Simulation summary

the gas-phase dissociative ionization e⁻ + GeF4(NCMe) → GeF3(NCMe)⁺ + F + 2 e⁻ (NCMe: acetonitrile) was studied in ωB97M-V//ωB97X-D3(BJ) (remark: not checked against measurements), where its thermodynamic threshold energy at 0 K equals 11.98 eV. The recoil ejection of Cu from the surface of bare Cu(110) surface (kick along the outward normal to the Cu atom, which has 11 Cu-Cu bonds to the surface and lies 1.14 Å below the highest atom, 0.72 nm² cell at 0 K, one trajectory after a recoil of 5.978 eV) was studied in r2SCAN molecular dynamics, where its rise in potential energy 98.04 fs into the simulation equals 3.48 eV, its rise in potential energy 120.01 fs into the simulation equals 4.26 eV, its rise in potential energy 147.49 fs into the simulation equals 4.91 eV, its rise in potential energy 175.93 fs into the simulation equals 5.12 eV and its rise in potential energy 217.78 fs into the simulation equals 5.21 eV. Within RPBE ΔSCF on r2SCAN+rVV10 geometries, a surface Si atom (bonded to 3 Ni, and to 2 O of the adsorbate; 0.3 Å above the adsorbate-free surface's top heavy atom) beside reacted O3 (split into O (on Si) and 2 × O (on Ni and Si)) on bare Pnma-NiSi(010) (shortest cell edge along b) (coverage 0.89 × 10¹⁴ cm⁻²) (remark: its lab check passed, but had no case like this; the thin slab distorts; the surface is metastable, as it has a lower form; other products may be lower) is found to have an EB(Si 2p3/2) (EF = 0, calibrated to one experimental line) of 100.77 eV and a Si 2p3/2 CLS relative to the substrate component of 1.09 eV. Within PBEsol (partly with r2SCAN force constants) + T-matrix and Boltzmann transport, Na incorporated on the In sublattice (Na_In) in bixbyite indium(III) oxide (indium site of C2 point symmetry, uncharged, [defect] = 1 × 10²⁶ m⁻³) (remark: the same calculation in r2SCAN missed its lab check) is found to have a mean phonon-defect scattering rate τ⁻¹ at 0.5 THz from the mass perturbation VM alone of 0.011 ns⁻¹, a mean phonon-defect scattering rate τ⁻¹ at 1 THz from the mass perturbation VM alone of 0.16 ns⁻¹, a mean phonon-defect scattering rate τ⁻¹ at 1.5 THz from the mass perturbation VM alone of 0.74 ns⁻¹, a mean phonon-defect scattering rate τ⁻¹ at 2 THz from the mass perturbation VM alone of 2.2 ns⁻¹, a mean phonon-defect scattering rate τ⁻¹ at 3 THz from the mass perturbation VM alone of 9.7 ns⁻¹ and a mean phonon-defect scattering rate τ⁻¹ at 4 THz from the mass perturbation VM alone of 32 ns⁻¹. a free pair of neutral scandium and mercury atoms (lowest-lying state found, unrestricted orbitals) was studied in scalar-relativistic LDA (remark: unlike r2SCAN's), where its 2M_S at R = 0.5 Å equals 1 and its 2M_S at R = 2.6 Å equals 1. Within HSE06 hybrid DFT, Hf incorporated on the Al sublattice (Hf_Al) in alpha-aluminum oxide [R-3c] (spin magnetic moments of 0 and 1 μB in charge states +1 and 0, respectively) (remark: from an extrapolated curve; such barriers missed their lab check, and real ones can be far lower) is found to have a classical electron capture barrier at charge +1 from the configuration coordinate diagram of 0.01 eV. Within RPBE//r2SCAN+rVV10, the reaction SiCl2(g) → SiCl2* (addition to dangling bonds; the Si atom bridges the two sites) at two neighbouring atoms of a step's edge (bare Si and bare Si) on otherwise H-covered Si(001)-2×1 with unrebonded SB steps (4.73 nm² cell) (remark: not checked against measurements) is found to have an energy of reaction, from isolated reactants to product of -1.49 eV. Cl_O in amorphous Ga-Zn oxide (Ga:Zn = 5:1) (O site originally coordinated by three Ga at 1.83, 1.84 and 1.92 Å, Fermi level at the CBM, relative to ½Cl2 and ½O2) was studied in r2SCAN meta-GGA (remark: a learned potential made the glass; not checked against measurements; one site in one model; the ion has left its site, so it's more like an interstitial near a neutral vacancy), where its formation energy in charge state -1 equals 4.32 eV. the gas-phase reaction Sb(NiPr2)3 → Sb(NiPr2)2 + NiPr2 was studied in a collision-limit estimate on ωB97M(2)//PBE0-D3(BJ) (remark: not checked against measurements), where its log10 k∞ (s⁻¹), upper bound, 200 °C equals -0.9, its log10 k∞ (s⁻¹), upper bound, 300 °C equals 3.0 and its log10 k∞ (s⁻¹), upper bound, 400 °C equals 5.7. Er/F co-substituted anatase TiO2 with 1 Er on the Ti sublattice and 1 F on the O sublattice per 8 f.u. (most stable configuration found, fully relaxed cell) was studied in DFT-LDA (remark: the same calculation in r2SCAN+rVV10 missed its lab check; these methods wrongly put other TiO2 phases below rutile), where its energy difference ΔE relative to the rutile structure equals -49.7 meV per formula unit. Within ωB97X-D3(BJ), gaseous SnHI2⁺ (singlet, cation of: hydridodiiodotin) is found to have a Hirshfeld charge on Sn of 0.65 e, a Hirshfeld charge on H of 0.02 e and a Hirshfeld atomic charge of each I of 0.17 e. An interstitial N atom (N_i) in zinc-blende silicon carbide (3C polytype, charge +2, C2v symmetry, local vibrational mode: the only one, mainly a stretch of C-N) was studied in r2SCAN meta-GGA, where its harmonic ¹⁴N → ¹⁵N isotope shift for the defect N atom equals -23.7 1/cm and its isotopic shift Δω in the harmonic approximation (¹³C relative to ¹²C at a site 1.27 Å from the N of the defect) equals -31.5 1/cm.